{"formula": "W diffusion along the Σ13 (31-40)[0001] symmetric tilt grain boundary in hcp Ru", "xc": "RPBE", "remark": "the same calculation in r2SCAN missed its lab check; may depend on the cell's width", "activation energy difference relative to bulk diffusion, along the easiest direction [eV]": -2.08, "segregation-corrected activation energy difference, Qgb + E_seg − Q_bulk (easiest direction) [eV]": -2.37}
{"formula": "O_i in the SiO2/Si(001) interface region under +1.5% biaxial strain", "case": "5.1 Å from interface 2 on the a-SiO2 side, q = 0: 1 O + 1 Si neighbours, q = -2: 2 Si neighbours", "xc": "r2SCAN", "remark": "one site in one model; the defect moves or rebonds away from this site; not converged with the cell's size; its depth differs with its charge; the same calculation in HSE06 missed its lab check", "effective U for charge state -1 [eV]": 0.69}
{"formula": "monoclinic gallium(III) oxide", "case": "C(O)-Fe(Ga) associate, lowest-energy structure taken separately for each charge", "xc": "DD-r2SCAN", "remark": "the pair may not be bound; the supercell may bias an open shell's anisotropy; not checked against measurements", "biaxial strain coefficient of the formation energy, (001) plane, tensile strain positive, charge state q = 0 [meV/%]": -287, "dE_f/dε (uniaxial stress ∥ [100], tensile ε > 0, q = 0) [meV/%]": -128}
{"formula": "alpha-gallium nitride", "case": "Li(Ga)-Be(i) associate, charge +1, spin 1/2, about Cs symmetry, nucleus: N with 4 Ga at 1.94 to 1.95 Å, 2.97 Å from the atom with the most spin, mean of 2 alike", "xc": "HSE06", "¹⁴N Fermi contact hyperfine constant [MHz]": 3.38, "¹⁴N dipolar HFCC A_dip (A∥ = A_iso + 2A_dip) [MHz]": 2.77, "¹⁴N quadrupole coupling constant e²qQ/h [MHz]": 0.25, "quadrupolar asymmetry parameter ηQ": 0.40, "atomic spin population (Voronoi partitioning) [electrons]": 0.049, "s-orbital spin population in the atom's PAW sphere [electrons]": 0.002}